First-principles data

heterostructure of monolayer PtS2 on polar monolayer CuBiP2S6, √3×√3/1×1 supercell, twist angle 30°, polar layer strained to match, its polarization pointing toward PtS2, which is on its Cu side by HSE06-D3(BJ) on r²SCAN+rVV10 geometries (remark: not checked against measurements) → V(top vacuum) − V(bottom vacuum) 0.220 V
TS1 in water for HF, accompanied by HCl, cleaving the Si-N bond of Si(OH)F2-NHSiH3 (cluster model for silicon nitride), 3 further explicit waters, etchant at 1 mol/L, its parts already together, associative path; at this point: Si-F forms and H transfer by ωB97M-V/SMD//B3LYP-D4 → WBI(Si–N_leaving) 0.60, q_IAO(central Si) 2.01 e, IAO atomic charge on the departing N atom -0.99 e, Si-F Wiberg bond order (forming bond) 0.18
V_N–2H complex near the Al2O3/GaN(0001) interface, depth 4.1 Å in the GaN, Ga-polar (0001) face against Al2O3, interface 1 by HISS (remark: one site in one model; a metastable level in HSE06; the same calculation in HSE06 missed its lab check) → ε(+3/+2) − E_VBM, GaN 2.31 eV, ε(+2/+1) − E_VBM, GaN 0.26 eV, ε(+1/0) − E_VBM, GaN 3.81 eV, ε(0/-1) − E_VBM, GaN 3.59 eV
cubic MgZn7Se8 (F-43m), Si_Zn, ordered alloy, 24g site, 4 Se neighbours at a mean 2.46 Å by HSE06 (remark: a further charge may be stable) → most positive thermodynamically stable charge state 2 e, lower end of the stable charge-state range 0.00 e
pristine tantalum (110) substrate, C atom (in C6H18N3Ti; bonded to 3 H and N; C-N 1.47 Å; one of 5 alike) of the adsorbed product of the step Ti(NMe2)4 → Ti(NMe2)3* + NMe2*, coverage 0.81 × 10¹⁴ cm⁻² by RPBE ΔSCF on r²SCAN+rVV10 geometries (remark: not checked against measurements; the product may have lower forms) → core-level C 1s binding-energy shift (relative to C bonded to 3 H and N in gaseous Ti(NMe2)4, a mean over 8 such atoms, after adding the adsorbate-free surface's work function) -0.51 eV
clean Y2O3(111) surface of the bixbyite phase, reaction Y* + CF3COOH(g) → Y(CF3COO)* + H* (on O) at a top Y atom (originally bonded to 5 O), A = 1.94 nm² per surface cell by HSE06-D3(BJ)//r²SCAN+rVV10 (remark: not checked against measurements; a state may be metastable) → reaction energy of ligand uptake -3.06 eV
cubic nickel (Ni) (Fm-3m), one sulfur atom captured by a single vacancy, FM, S coordinated by 12 Ni by RPBE → d_min(S-Ni) 2.33 Å, distance from S to the nearest ideal Ni lattice site (vacant) 0.32 Å
fluorinated anatase TiO2(101), with 10.3 F per nm², reaction Ti* + 4 F* + 4 SiH4(g) → Ti vacancy + TiH4(g) + 4 SiH3F(g) at a top Ti atom (originally bonded to 4 O and 2 F), 1.16 nm² cell by rev-vdW-DF2//r²SCAN+rVV10 (remark: r2SCAN+rVV10 missed its lab check on which materials etch) → ΔE_overall per atom removed 7.63 eV
α-quartz silicon(IV) oxide (P3_221), Zr_Si–Va_Si, net spin moment: 0 μB for charge -2, 1 μB for charge -3, metastable defect configuration for charge -2 by HSE06 (remark: it has rearranged away from the named sites; the same atoms are lower as another defect; a lower electronic state was found; one charge is never the lowest (negative U); an unsure charge correction; one vibration describes it poorly; such barriers missed their lab check, and real ones can be far lower) → height of the crossing point above the initial-state minimum in the configuration coordinate diagram, electron capture at q = -2 0.13 eV, Marcus barrier height for electron trapping at the defect with charge -2 0.02 eV
interstitial H in amorphous In-Zn-O with an In/Zn atomic ratio of 1/1, model 4 (162 atoms/cell), Fermi level at E_C, reservoir ½H2 by DD-PBE0 (remark: a learned potential made the glass; the activation energy is too high, to judge by measurements; corrected for the glass's own relaxation) → E_f + E_m (lowest formation energy, long-range migration barrier), q = +1 0.19 eV
bare (10-10) face of AlN, N atom (in C6H18N3Ti; bonded to 2 C and Ti, and to Al of the surface; one of 2 alike) of the adsorbed product of the step Ti(NMe2)4 → Ti(NMe2)3* + NMe2*, coverage 1.08 × 10¹⁴ cm⁻² by r²SCAN+rVV10 (remark: the product may have lower forms) → minimum N–C bond length 1.46 Å, maximum bond distance r_max(N–C) 1.47 Å, interatomic distance between bonded N and Ti atoms 2.28 Å, N–Al bond length to the surface 1.91 Å, height above the topmost non-hydrogen atom of the adsorbate-free surface 1.9 Å
Ge(100)-(2×1), with one OH and one H on each dimer, and every OH on the same side of the row, F atom (in F2N; bonded to N; one of 2 alike) of reacted NF3 (split into F2N (on Ge) and F (on Ge)), coverage 0.78 per nm² by r²SCAN on r²SCAN+rVV10 geometries (remark: other products may be lower) → ground-state Bader charge of F -0.37 e
Si–Ge bond cleavage in SiH(OH)2-GeH3 (a cluster model of SiGe) by NH2O⁻ in aqueous solution, associative pathway, 3 additional explicit waters, etchant concentration 1 mol/L by ωB97M-V/C-PCM//B3LYP-D4 (remark: this method missed its lab check) → product-complex free energy at 25 °C, referenced to the free reactants -108.1 kJ/mol
pre-reaction complex of the gas-phase ligand exchange TiH2F2 + BH3 → TiH3F + BH2F, multiplicity = 1 by ωB97M-V//ωB97X-D3(BJ) (remark: not checked against measurements) → enthalpy relative to the separated reactants at 298 K -195.8 kJ/mol
ceria (ceric oxide) (Fm-3m), C_O by r²SCAN with HSE06 band edges (remark: such peaks were too low in GaN) → emission peak energy for radiative hole capture in charge state +1 2.03 eV
HfO2 (Pca21), Ti on Hf's site, charge -1, spin 1/2, about C1 symmetry, nucleus: Hf with 7 O at 2.05 to 2.29 Å, 3.37 Å from the atom with the most spin by PBEsol on HSE06 geometries (remark: hardly checked against measurements for such a metal; the electron may be partly the host's own; the isotropic part lacks core polarization) → ¹⁷⁷Hf Fermi contact hyperfine interaction 8.03 MHz, ¹⁷⁷Hf anisotropic hyperfine parameter b (A∥ = a + 2b) -0.28 MHz